First-principles data

## CaIrGaSn (space group Cmc2$_1$), at 1 gigapascals
DFT (PBEsol) results
atomic volume: 20 Å3/atom

## Na$_2$MgSnS$_4$ (space group I$\bar{4}$2m)
DFT (r2SCAN) results
atomic volume: 22 Å3/atom

## TiPt$_2$Al$_5$ (space group P2/m)
DFT (PBEsol) results
atomic volume: 15 Å3/atom

## ordered NbGa$_{0.5}$Al$_{1.5}$ (space group R$\bar{3}$m)
DFT (PBEsol) results
atomic volume: 15 Å3/atom